germanium, Ta at a substitutional site, net spin 1 μB at charge 0 and 2 μB at charge -1
functional: DD-r2SCAN + one-dimensional multiphonon theory with HSE06 coupling
remark: from an extrapolated curve; other routes probably dominate; such values missed their lab check badly, and real capture can be far faster
direct NMP hole capture cross section, 300 K, charge state -1: 2.7e-23 cm²

m-hafnium oxide, Ru interstitial, net spin 1 μB at charge +1 and 0 μB at charge 0
functional: HSE06 + one-dimensional multiphonon theory
remark: other routes probably dominate; such values missed their lab check badly, and real capture can be far faster
direct multiphonon-emission cross section for conduction-band electron capture at room temperature, q = +1: 4.8e-17 cm²
direct multiphonon-emission cross section for conduction-band electron capture at 150 K, q = +1: 2.7e-17 cm²
direct multiphonon-emission cross section for conduction-band electron capture at 450 K, q = +1: 9.6e-17 cm²
Cn (300 K, direct multiphonon capture, defect charge q = +1 before capture): 4.5e-10 cm³/s
thermal activation energy of σn near 300 K, electron capture at q = +1: 0.04 eV

InGaZnO4 (P2/m), vacancy of O next to a vacancy of O, with its cations ordered, on the O site with 2 Ga + 2 Zn neighbours at a mean 1.99 Å and the O site with 2 Ga + 2 Zn neighbours at a mean 1.99 Å, net spin 1 μB at charge +1 and 0 μB at charge 0, in a metastable form at charge +1
functional: r2SCAN + one-dimensional multiphonon theory with HSE06 coupling
remark: one charge is never the lowest (negative U); other routes probably dominate; such values missed their lab check badly, and real capture can be far faster
direct multiphonon-emission cross section for conduction-band electron capture at room temperature, q = +1: 1.1e-17 cm²

β-gallium oxide (C2/m), Cr-on-Ga substitution, on the Ga site with 6 O neighbours at a mean 2.00 Å, net spin 1 μB at charge +2 and 2 μB at charge +1, in a metastable form at charge +2
functional: DD-r2SCAN + one-dimensional multiphonon theory with HSE06 coupling
remark: may be a broken-symmetry spin state; the carrier changes its orbital on the way; the host also self-traps holes; from an extrapolated curve; the repulsion is overstated; such values missed their lab check badly, and real capture can be far faster
direct NMP hole capture cross section, 300 K, charge state +1: 1.1e-19 cm²

silicon, monovacancy neighboring Ge at a substitutional site, net spin 0 μB at charge 0 and 1 μB at charge -1, in a metastable form at charge -1
functional: HSE06 + one-dimensional multiphonon theory
remark: the spin is unsure; from an extrapolated curve; other routes probably dominate; such values missed their lab check badly, and real capture can be far faster
direct NMP hole capture cross section, 300 K, charge state -1: 5.7e-22 cm²
direct NMP hole capture cross section, 450 K, charge state -1: 6.9e-20 cm²
Cp (300 K, direct multiphonon capture, defect charge q = -1 before capture): 8.8e-15 cm³/s
Ea(σp) near 300 K, q = -1 before capture: 0.33 eV

m-zirconia, Hg-on-Zr substitution, net spin 1 μB at charge -1 and 0 μB at charge -2
functional: HISS + one-dimensional multiphonon theory with HSE06 coupling
remark: one charge is never the lowest (negative U); the carrier changes its orbital on the way; the host also self-traps holes; from an extrapolated curve; other routes probably dominate; near or past the s-wave limit, so it only shows fast capture; depends on where the coupling is taken; such values missed their lab check badly, and real capture can be far faster
direct NMP hole capture cross section, 300 K, charge state -2: 3.8e-15 cm²

4H-silicon carbide, C-site vacancy neighboring a C-site vacancy, on the quasi-cubic site of C and the quasi-cubic site of C, net spin 1 μB at charge -1 and 0 μB at charge -2
functional: DD-r2SCAN + one-dimensional multiphonon theory with HSE06 coupling
remark: such values missed their lab check badly, and real capture can be far faster
direct multiphonon-emission cross section for conduction-band electron capture at room temperature, q = -1: 7.9e-17 cm²

aluminum nitride, Ge-on-N substitution, net spin 3 μB at charge +2 and 2 μB at charge +1
functional: HISS + one-dimensional multiphonon theory with HSE06 coupling
remark: such values missed their lab check badly, and real capture can be far faster
direct NMP hole capture cross section, 300 K, charge state +1: 1.7e-24 cm²

α-alumina, C interstitial, net spin 0 μB at charge +4 and 1 μB at charge +3, in a metastable form at charge +4
functional: DD-r2SCAN + one-dimensional multiphonon theory with HSE06 coupling
remark: the same atoms are lower as another defect; an unsure charge correction; the repulsion is overstated; such values missed their lab check badly, and real capture can be far faster
direct NMP hole capture cross section, 300 K, charge state +3: 1.9e-23 cm²

indium phosphide, Ga-on-P substitution, net spin 1 μB at charge -1 and 0 μB at charge -2
functional: HSE06 + one-dimensional multiphonon theory
remark: from an extrapolated curve; other routes probably dominate; such values missed their lab check badly, and real capture can be far faster
direct NMP hole capture cross section, 300 K, charge state -2: 3e-24 cm²
direct NMP hole capture cross section, 450 K, charge state -2: 5.2e-22 cm²
Cp (300 K, direct multiphonon capture, defect charge q = -2 before capture): 4.2e-17 cm³/s

gallium nitride, H interstitial neighboring a Ga-site vacancy, net spin 1 μB at charge -1 and 0 μB at charge -2
functional: HISS + one-dimensional multiphonon theory with HSE06 coupling
remark: from an extrapolated curve; other routes probably dominate; such values missed their lab check badly, and real capture can be far faster
direct NMP hole capture cross section, 300 K, charge state -2: 6.8e-20 cm²

α-quartz SiO2 (P3221), interstitial K, net spin 0 μB at charge +1 and 1 μB at charge 0
functional: HSE06 + one-dimensional multiphonon theory
remark: one charge is never the lowest (negative U); one vibration describes it poorly; from an extrapolated curve; other routes probably dominate; such values missed their lab check badly, and real capture can be far faster
direct multiphonon-emission cross section for conduction-band electron capture at room temperature, q = +1: 3.2e-24 cm²
direct multiphonon-emission cross section for conduction-band electron capture at 450 K, q = +1: 1.7e-20 cm²
Cn (300 K, direct multiphonon capture, defect charge q = +1 before capture): 5.4e-17 cm³/s

beta-silicon nitride (P63/m), N-site vacancy neighboring a Ge-on-Si substitution, on the N site with 3 Si neighbours at a mean 1.73 Å, net spin 0 μB at charge +1 and 1 μB at charge 0, in a metastable form at charge +1
functional: HISS + one-dimensional multiphonon theory with HSE06 coupling
remark: from an extrapolated curve; other routes probably dominate; depends on where the coupling is taken; such values missed their lab check badly, and real capture can be far faster
direct multiphonon-emission cross section for conduction-band electron capture at room temperature, q = +1: 4.7e-20 cm²

rutile titanium dioxide, Ag-on-Ti substitution, net spin 1 μB at charge -2 and 0 μB at charge -3
functional: HISS + one-dimensional multiphonon theory with HSE06 coupling
remark: depends on the cell's size; such values missed their lab check badly, and real capture can be far faster
direct multiphonon-emission cross section for conduction-band electron capture at room temperature, q = -2: 4.1e-17 cm²

zinc oxide, O-site vacancy, net spin 1 μB at charge +1 and 0 μB at charge 0
functional: HSE06 + one-dimensional multiphonon theory
remark: one charge is never the lowest (negative U); other routes probably dominate; such values missed their lab check badly, and real capture can be far faster
direct NMP hole capture cross section, 300 K, charge state 0: 1.7e-19 cm²
direct NMP hole capture cross section, 150 K, charge state 0: 1.3e-19 cm²
direct NMP hole capture cross section, 450 K, charge state 0: 1.8e-19 cm²
Cp (300 K, direct multiphonon capture, defect charge q = 0 before capture): 1.5e-12 cm³/s
Ea(σp) near 300 K, q = 0 before capture: 0.01 eV